Computed values

HSE06 run on β-Ga2O3 [C2/m], Li_i, in the q = +1 charge state finished: minimum lithium–gallium separation r_min = 2.30 angstrom, bond-stretching force constant k between Li and its nearest Ga neighbor = 4.7 eV/Å², Li–Ga distance to the 2nd nearest Ga atom = 2.38 angstrom, radial Li–Ga force constant k_r (2nd closest neighbouring Ga atom) = 4.0 eV/Å²